DFT results

| compound | space group | system | method | remark | harmonic mean of the directional hole effective masses [m_e] |
|---|---|---|---|---|---|
| LuSb5TeO12 | P1, no. 1 | - | rev-vdW-DF2 | doubtful | 1.625 |
| Al<sub>2</sub>S<sub>2</sub>Se | C2/m, no. 12 | - | MGGAC | - | 0.715 |
| AsSeCl | C2/m, no. 12 | freestanding sheet, layer number N = 1 | r²SCAN | - | 0.769 |
| Ca<sub>4</sub>Ag<sub>2</sub>BiSbS<sub>8</sub> | C2/m, no. 12 | - | TM | - | 0.585 |